Calculated properties

Crystal	Symmetry	Functional	Result
tellurium dioxide	P-1, No. 2	r²SCAN+rVV10	electron mass (at 18° from [111]) 0.47 m_e; electron mass (at 10° from [1−11]) 0.94 m_e; electron mass (at 20° from [10−1]) 1.5 m_e
MgSr2RaSi2O8	P-3m1, No. 164	DFT (r2SCAN)	electron mass (in the ab plane) 0.37 m_e; electron mass (along c) 0.45 m_e
C5H3CdN5O2	P21/c, No. 14	r²SCAN+rVV10	electron mass (at 7° from [10−1]) 5.7 m_e; electron mass (along b) 11 m_e; electron mass (at 20° from the normal to the ab plane) 18 m_e
C10H10N2	Fdd2, No. 43	r²SCAN+rVV10	electron mass (along b) 2.7 m_e; electron mass (along c) 4.1 m_e; electron mass (along a) 16 m_e
YBr4	C2/m	r²SCAN+rVV10	electron mass (at 10° from [10−1]) 0.73 m_e; electron mass (at 4° from [101]) 3.9 m_e
Ba4Sb2SiSe11	Cmc21, No. 36	r²SCAN+rVV10	electron mass (along b) 0.57 m_e; electron mass (along a) 0.64 m_e; electron mass (along c) 0.81 m_e
Mo4Sm4O11	Pbam, No. 55	r²SCAN+U	electron mass (along c) 6.5 m_e; electron mass (along b) 44 m_e
PaCuBa2S5	Cmc21, No. 36	r²SCAN+rVV10	electron mass (along a) 4.8 m_e; electron mass (along c) 18 m_e
Tl6SeI4	P4/mnc	r²SCAN+rVV10	electron mass (in the ab plane) 0.53 m_e; electron mass (along c) 0.11 m_e
PtTl2BrCl3	Amm2, No. 38	r²SCAN+rVV10	electron mass (along c) 0.49 m_e; electron mass (along b) 0.57 m_e; electron mass (along a) 2.5 m_e
HgC3NH4Cl2	P-1, No. 2	r²SCAN+rVV10	electron mass (at 16° from [1−10]) 1.3 m_e; electron mass (at 25° from [110]) 2.8 m_e; electron mass (at 7° from the normal to the ab plane) 5.8 m_e
Li3Np2TiS6	C2/m	DFT (r2SCAN)	electron mass (at 2° from a) 0.26 m_e; electron mass (along b) 1.3 m_e; electron mass (at 2° from the normal to the ab plane) 3.6 m_e